Computed values

Q: What does HISS give for CdZn2Ga (P4/mmm) (on the lattice of AuZn2Ga)?
A: The electronic density of states near the Fermi level (within about 0.2 eV) is 0.212 states/eV per atom.

Q: What does r²SCAN+SOC give for Ti2 W1 (I4/mmm, tetragonal) (-1.5% biaxial strain parallel to (001))?
A: The electronic density of states near the Fermi level (within about 0.2 eV) is 1.535 states/eV per atom, the mean Fermi speed is 2.781 10⁵ m/s, the E_strain is 5.199 meV per atom and the mean biaxial stress (tension positive) is -3.478 GPa.

Q: What does r²SCAN+rVV10 give for Sc4AsSe3 (Cmmm) (+3% biaxial strain in the (001) plane)?
A: The electronic density of states near the Fermi level (within about 0.2 eV) is 0.482 states/eV per atom, the E_strain is 17.84 meV per atom and the mean biaxial stress (tension positive) is 4.554 GPa.

Task: estimate the r2SCAN result for Ag2 Al2 Ga1 (P2/m, monoclinic).
Answer: electronic density of states near the Fermi level (within about 0.2 eV) 0.350 states/eV per atom, ħω_p (directional average) 6.900 eV and orientation-averaged ρλ product 10.91 10⁻¹⁶ Ω m²

Task: estimate the r²SCAN+rVV10 result for In1 Ti3 (Pm-3m, cubic).
Answer: electronic density of states near the Fermi level (within about 0.2 eV) 1.013 states/eV per atom

Q: What does r2SCAN give for C3 Ge2 Si5 (I-4m2, tetragonal) (+1.6% biaxial strain parallel to (001))?
A: The electronic density of states near the Fermi level (within about 0.2 eV) is 0.125 states/eV per atom and the mean biaxial stress (tension positive) is 3.235 GPa.

Q: What does HSE06 give for HfTi2ZrN4 (P3m1) (on the lattice of HfTi2MoN4)?
A: The electronic density of states near the Fermi level (within about 0.2 eV) is 0.261 states/eV per atom.

Q: What does r2SCAN give for Ru3 Sc2 Si3 Ti1 (Amm2, orthorhombic)?
A: The electronic density of states near the Fermi level (within about 0.2 eV) is 0.331 states/eV per atom.

Task: estimate the MS-PBEl result for Mg2PdAl (P63/mmc).
Answer: electronic density of states near the Fermi level (within about 0.2 eV) 0.314 states/eV per atom

Task: estimate the r2SCAN result for Ag1 Au1 S2 (C2/m, monoclinic) (+2% [100] uniaxial strain, lateral dimensions fixed).
Answer: electronic density of states near the Fermi level (within about 0.2 eV) 0.088 states/eV per atom

Task: estimate the PBEsol result for Hg1 N1 Sc1 Zr2 (P4/mmm, tetragonal).
Answer: electronic density of states near the Fermi level (within about 0.2 eV) 0.574 states/eV per atom, Hill shear modulus 84.06 GPa, E_Hill 212.0 GPa, elastic constant C11 294.2 GPa, elastic constant C12 93.39 GPa and elastic constant C13 76.60 GPa

Task: estimate the PBEsol result for MgMnNi4Au2N2 (I4/mmm) (-1% biaxial strain in the (100) plane) (remark: not the ground state).
Answer: electronic density of states near the Fermi level (within about 0.2 eV) 0.534 states/eV per atom, DOS spin polarization near EF -4.86 %, max. atomic spin moment ms 2.743 μB, E_strain 2.073 meV per atom and mean biaxial stress (tension positive) -3.057 GPa

Q: What does LDA give for O6 Pb1 Ru1 Sc2 (R3, rhombohedral)?
A: The electronic density of states near the Fermi level (within about 0.2 eV) is 0.503 states/eV per atom, the DOS spin polarization near EF is -89.20 % and the max. atomic spin moment ms is 1.369 μB.

Task: estimate the MGGAC result for Mg1 Nb2 Ni3 (P4/mmm, tetragonal) (-1.6% biaxial strain parallel to (001)).
Answer: electronic density of states near the Fermi level (within about 0.2 eV) 0.626 states/eV per atom

Q: What does HSE12 give for As1 Au2 (Fm-3m, cubic)?
A: The electronic density of states near the Fermi level (within about 0.2 eV) is 0.269 states/eV per atom and the mean Fermi speed is 10.78 10⁵ m/s.

Task: estimate the TM result for In1 N1 Pb1 (P4/nmm, tetragonal).
Answer: electronic density of states near the Fermi level (within about 0.2 eV) 0.360 states/eV per atom

Task: estimate the BLYP result for Ir1 Y3 Zn2 (P4/mmm, tetragonal).
Answer: electronic density of states near the Fermi level (within about 0.2 eV) 0.681 states/eV per atom

Task: estimate the PBEsol result for WRu2Ni (I4/mmm).
Answer: electronic density of states near the Fermi level (within about 0.2 eV) 1.058 states/eV per atom, mean Fermi speed 3.952 10⁵ m/s, Hill shear modulus 136.1 GPa, E_Hill 356.3 GPa, elastic constant C11 441.2 GPa and elastic constant C12 213.7 GPa

Task: estimate the BLYP result for Ir1 Rh3 (Pm-3m, cubic).
Answer: electronic density of states near the Fermi level (within about 0.2 eV) 1.284 states/eV per atom and mean Fermi speed 4.934 10⁵ m/s

Task: estimate the PBEsol result for Cu2 Ir1 Pt1 (Fm-3m, cubic) (lattice parameters set to PtAgCu2 values).
Answer: electronic density of states near the Fermi level (within about 0.2 eV) 1.638 states/eV per atom, mean Fermi speed 2.411 10⁵ m/s, DOS spin polarization near EF -20.12 % and max. atomic spin moment ms 0.408 μB

Task: estimate the optB86b-vdW result for Ir1 Se4 Sn1 (C2/m, monoclinic) ((100) in-plane biaxial strain of +1.6%, no out-of-plane cell relaxation).
Answer: electronic density of states near the Fermi level (within about 0.2 eV) 0.673 states/eV per atom

Q: What does HISS give for Ag1 Cu3 (I4/mmm, tetragonal)?
A: The electronic density of states near the Fermi level (within about 0.2 eV) is 0.218 states/eV per atom and the mean Fermi speed is 14.66 10⁵ m/s.

Q: What does PBEsol give for Ba2 Co1 O2 Se2 Zn1 (P3m1, trigonal) (lattice parameters set to Sr2CoZnO2Se2 values)?
A: The electronic density of states near the Fermi level (within about 0.2 eV) is 0.279 states/eV per atom, the DOS spin polarization near EF is -71.01 % and the max. atomic spin moment ms is 2.032 μB.

Q: What does LDA give for Nb2 Ni1 (P63/mmc, hexagonal)?
A: The electronic density of states near the Fermi level (within about 0.2 eV) is 1.357 states/eV per atom.